{"formula": "Sr2HfMnO6", "sg": "P4/mmm", "case": "-3% uniaxial strain along [001], other dimensions held", "xc": "PET-OMat-S (machine-learned potential)", "remark": "not the ground state", "strain-induced change in total energy [meV/atom]": 12.48, "σ_uniaxial (tensile > 0) [GPa]": -10.76}
{"formula": "Sc₂O₂S", "sg": "P6₃/mmc", "case": "+1% [11̄00] uniaxial strain", "xc": "PET-OMAD-S (machine-learned potential)", "strain-induced change in total energy [meV/atom]": 0.661, "σ_uniaxial (tensile > 0) [GPa]": 1.602}